tetragonal YNiGe₃ (I4mm, no. 107) / r²SCAN / ρλ along the worst axis: 56.0 ×10⁻¹⁶ Ω m²
tetragonal LaYAgZn (P4mm, no. 99) / r²SCAN / ρλ along the worst axis: 20.6 ×10⁻¹⁶ Ω m² / transport spin polarisation: -12 %
NaIr2Ga2 (P4/mbm) / r²SCAN / ρλ along the worst axis: 23.6 ×10⁻¹⁶ Ω m²
tetragonal ScMgRh₄Ga₂ (P4/mmm, no. 123) / r²SCAN / ρλ along the worst axis: 20.9 ×10⁻¹⁶ Ω m²
orthorhombic Cu₅Au₆Ge (Cmmm, no. 65) / r²SCAN / ρλ along the worst axis: 11.8 ×10⁻¹⁶ Ω m²
tetragonal Ba₂RhAuGe (P4/nmm, no. 129) / r²SCAN / ρλ along the worst axis: 49.8 ×10⁻¹⁶ Ω m²
tetragonal Nb₂FePt (P4/mmm, no. 123) / r²SCAN / ρλ along the worst axis: 14.0 ×10⁻¹⁶ Ω m² / transport spin polarisation: 21 %
hexagonal Zr₂GeN (P6₃/mmc, no. 194) / r²SCAN / ρλ along the worst axis: 26.4 ×10⁻¹⁶ Ω m²
rhombohedral Mg₂Pt₃Ge₂ (R3m, no. 160) / r²SCAN / ρλ along the worst axis: 14.4 ×10⁻¹⁶ Ω m²
tetragonal Sr₂Ni₃RhSn₄ (P4̄m2, no. 115) / r²SCAN / ρλ along the worst axis: 33.4 ×10⁻¹⁶ Ω m²
tetragonal FeCu₄Zn₅ (P4/mmm, no. 123) / r²SCAN / ρλ along the worst axis: 10.3 ×10⁻¹⁶ Ω m² / transport spin polarisation: 37 %
orthorhombic BaAgAl₂ (Cmcm, no. 63) / r²SCAN / ρλ along the worst axis: 25.9 ×10⁻¹⁶ Ω m²